Formula & Case & Theory & Remark & Core-level C 1s binding energy (from the vacuum level of the adsorbate-free surface, calibrated to one measured line) [eV] \\
\hline
hydroxylated α-cristobalite SiO₂(101) (single silanols, 4.9 OH/nm²) & C atom (in C3H8O2V; bonded to 3 H and C; one of 2 alike) of the adsorbed product of the step O-VO(OiPr)2* → O-VHO(OiPr)* + Me2C=O (earlier: VO(OiPr)3 binds at O-H and loses OiPr as iPrOH), adsorbed at an areal density of 0.61/nm² & HSE06 ΔSCF on r2SCAN+rVV10 geometries & its lab check passed, but had no case like this; the product may have lower forms & 290.28 \\
monoclinic HfO₂(001) hydroxylated to 7.6 bridged OH groups/nm² & C atom (in C4HF6; bonded to 2 F and C) of reacted hexafluorobutadiene (turned into C4HF6 (with H from the slab, on Hf and O)), adsorbed at an areal density of 0.95/nm² & r2SCAN ΔSCF on r2SCAN+rVV10 geometries & its lab check passed, but had no case like this; other products may be lower; less sure, as electrons probably drifted into a level that the hole pulls down & 295.41 \\